Relaxed structures from a DFT study of Nb on Si's site in SiGe (F-43m); an ordered alloy

They can include metastable forms, forms that only their symmetry keeps from distorting, and reference structures, such as a clean host or a free molecule. Many lattices were held, and may come from another functional. Learned potentials proposed many of the starting structures, and made any amorphous part.

A supercell with the defect (108 Ge, 1 Nb and 107 Si atoms, charge -1, net moment 2 μB), relaxed in HSE06:
216
Lattice="-0.0001 0 -16.6403 16.6402 0 0.0001 0 -16.6402 0" pbc="T T T"
Ge 16.566 -16.567 -16.567
Ge 8.321 -13.866 -16.638
Ge 5.548 -11.092 -16.639
Ge 11.083 -11.083 -16.638
Ge 8.329 -8.329 -16.638
Ge 13.866 -8.32 -16.638
Ge 11.092 -5.548 -16.638
Ge 2.842 -2.842 -16.571
Si 6.93 -15.257 -15.257
Si 12.48 -15.253 -15.252
Si 4.157 -12.483 -15.257
Si 9.706 -12.48 -15.252
Si 15.252 -12.48 -15.252
Si 1.387 -9.707 -15.253
Si 6.934 -9.707 -15.252
Si 12.48 -9.706 -15.252
Si 4.161 -6.934 -15.252
Si 9.707 -6.934 -15.252
Si 15.257 -6.93 -15.257
Si 6.934 -4.162 -15.252
Si 12.483 -4.157 -15.257
Si 9.706 -1.387 -15.253
Si 1.375 -15.228 -15.229
Si 1.401 -4.185 -15.228
Si 4.185 -1.401 -15.229
Si 15.228 -1.375 -15.228
Ge 5.545 -13.869 -13.869
Ge 11.094 -13.867 -13.866
Ge 2.775 -11.092 -13.866
Ge 8.319 -11.095 -13.866
Ge 13.867 -11.094 -13.866
Ge -0.002 -8.32 -13.866
Ge 5.547 -8.321 -13.866
Ge 11.095 -8.319 -13.866
Ge 8.321 -5.547 -13.866
Ge 13.869 -5.545 -13.869
Ge 0.002 -2.773 -13.875
Ge 11.092 -2.775 -13.866
Ge 2.773 -0.002 -13.875
Ge 8.321 0.001 -13.866
Ge 0.004 -13.843 -13.842
Ge 2.77 -5.571 -13.842
Ge 5.571 -2.77 -13.842
Ge 13.843 -0.004 -13.842
Si 4.157 -15.257 -12.483
Si 9.706 -15.253 -12.48
Si 15.252 -15.252 -12.479
Si 1.387 -12.463 -12.463
Si 6.932 -12.482 -12.482
Si 12.481 -12.481 -12.48
Si 4.161 -9.707 -12.48
Si 9.707 -9.707 -12.48
Si 15.252 -9.706 -12.48
Si 1.386 -6.95 -12.463
Si 6.933 -6.933 -12.481
Si 12.482 -6.932 -12.482
Si 4.161 -4.162 -12.48
Si 9.707 -4.161 -12.48
Si 15.257 -4.157 -12.483
Si 1.387 -1.387 -12.485
Si 6.95 -1.386 -12.464
Si 12.463 -1.387 -12.463
Ge 11.083 -16.638 -11.083
Ge 2.775 -13.866 -11.093
Ge 8.318 -13.866 -11.095
Ge 13.866 -13.866 -11.093
Ge 5.548 -11.095 -11.095
Ge 11.094 -11.094 -11.094
Ge 16.638 -11.084 -11.084
Ge 2.775 -8.33 -11.084
Ge 8.32 -8.32 -11.094
Ge 13.866 -8.319 -11.095
Ge -0.002 -5.548 -11.093
Ge 5.547 -5.547 -11.093
Ge 11.095 -5.548 -11.095
Ge 2.772 -2.773 -11.096
Ge 8.33 -2.775 -11.084
Ge 13.866 -2.775 -11.093
Ge 0.001 -0.001 -11.095
Ge 5.548 0.001 -11.093
Si 1.387 -15.253 -9.707
Si 6.934 -15.253 -9.707
Si 12.48 -15.252 -9.706
Si 4.161 -12.48 -9.707
Si 9.707 -12.481 -9.707
Si 15.252 -12.48 -9.706
Si 1.386 -9.706 -9.707
Si 6.933 -9.707 -9.707
Si 12.481 -9.707 -9.707
Si 4.161 -6.934 -9.706
Si 9.707 -6.933 -9.707
Si 15.252 -6.934 -9.707
Si 1.387 -4.16 -9.707
Si 6.934 -4.161 -9.706
Si 12.48 -4.161 -9.707
Si 4.16 -1.387 -9.707
Si 9.706 -1.387 -9.707
Si 15.253 -1.387 -9.707
Ge 8.33 -16.638 -8.33
Ge -0.001 -13.866 -8.321
Ge 5.547 -13.867 -8.32
Ge 11.095 -13.866 -8.318
Ge 2.775 -11.083 -8.331
Ge 8.32 -11.094 -8.32
Ge 13.866 -11.095 -8.318
Ge 5.548 -8.319 -8.318
Ge 11.094 -8.32 -8.32
Ge 16.638 -8.33 -8.329
Ge 2.775 -5.548 -8.321
Ge 8.319 -5.548 -8.318
Ge 13.866 -5.547 -8.32
Ge 0.001 -2.773 -8.318
Ge 5.548 -2.775 -8.321
Ge 11.083 -2.775 -8.331
Ge 2.773 -0.001 -8.318
Ge 13.866 0.002 -8.321
Si 1.386 -12.462 -6.951
Si 1.387 -6.95 -6.95
Si 6.95 -1.387 -6.95
Si 12.462 -1.386 -6.951
Si 4.161 -15.252 -6.933
Si 9.708 -15.252 -6.934
Si 15.257 -15.257 -6.93
Si 6.933 -12.481 -6.933
Si 12.482 -12.482 -6.931
Si 4.161 -9.706 -6.934
Si 9.707 -9.707 -6.933
Si 15.252 -9.708 -6.933
Si 6.932 -6.932 -6.932
Si 12.481 -6.933 -6.933
Si 4.157 -4.157 -6.931
Si 9.706 -4.161 -6.934
Si 15.252 -4.162 -6.933
Si 1.387 -1.387 -6.93
Ge 2.769 -13.842 -5.572
Ge 0.004 -5.571 -5.571
Ge 13.842 -2.77 -5.572
Ge 5.571 -0.004 -5.571
Ge 8.321 -13.866 -5.547
Ge 13.87 -13.869 -5.544
Ge -0.002 -11.093 -5.547
Ge 5.547 -11.094 -5.547
Ge 11.095 -11.095 -5.547
Ge 2.775 -8.321 -5.548
Ge 8.319 -8.319 -5.548
Ge 13.866 -8.321 -5.547
Ge 5.545 -5.545 -5.545
Ge 11.094 -5.547 -5.547
Ge 2.772 -2.772 -5.541
Ge 8.321 -2.775 -5.548
Ge 0.002 -0.001 -5.54
Ge 11.093 0.002 -5.548
Si 6.934 -15.252 -4.161
Si 12.483 -15.257 -4.156
Si 1.4 -15.227 -4.186
Si 4.162 -12.48 -4.161
Si 9.707 -12.48 -4.161
Si 15.257 -12.483 -4.156
Si 1.387 -9.707 -4.16
Si 6.934 -9.706 -4.161
Si 12.48 -9.708 -4.161
Si 4.157 -6.93 -4.156
Si 9.706 -6.934 -4.161
Si 15.252 -6.934 -4.161
Si 1.375 -4.184 -4.185
Si 6.93 -4.157 -4.156
Si 12.48 -4.161 -4.161
Si 4.185 -1.375 -4.185
Si 9.707 -1.387 -4.16
Si 15.227 -1.399 -4.187
Ge 2.845 -16.567 -2.846
Ge 0.002 -13.874 -2.772
Ge 11.093 -13.866 -2.775
Ge 5.571 -13.843 -2.769
Ge 2.773 -11.096 -2.773
Ge 8.33 -11.083 -2.775
Ge 13.866 -11.093 -2.774
Ge 0.001 -8.318 -2.772
Ge 5.548 -8.32 -2.775
Ge 11.084 -8.33 -2.775
Ge 13.843 -5.571 -2.769
Ge 2.772 -5.538 -2.771
Ge 8.321 -5.548 -2.775
Ge 5.538 -2.773 -2.771
Ge 11.096 -2.773 -2.773
Ge 16.568 -2.842 -2.846
Ge 8.318 -0.001 -2.772
Ge 13.874 -0.001 -2.772
Si 9.707 -15.253 -1.386
Si 4.185 -15.228 -1.399
Si 15.227 -15.227 -1.374
Si 1.387 -12.483 -1.387
Si 6.95 -12.463 -1.386
Si 12.462 -12.462 -1.387
Si 4.16 -9.706 -1.387
Si 9.707 -9.706 -1.387
Si 15.254 -9.707 -1.386
Si 12.463 -6.95 -1.386
Si 1.387 -6.929 -1.387
Si 6.95 -6.95 -1.387
Si 4.185 -4.185 -1.372
Si 9.707 -4.16 -1.386
Si 15.23 -4.184 -1.4
Nb 1.384 -1.382 -1.388
Si 6.929 -1.387 -1.387
Si 12.483 -1.387 -1.387
Ge 2.772 -13.873 -0.002
Ge 13.842 -13.842 -0.004
Ge 0.001 -11.096 0
Ge 2.772 -8.318 -0.001
Ge 5.571 -5.571 -0.003
Ge 0.003 -5.537 -0.001
Ge 8.318 -2.772 -0.001
Ge 13.874 -2.772 -0.002
Ge 5.538 -0.002 0
Ge 11.096 -0.001 0
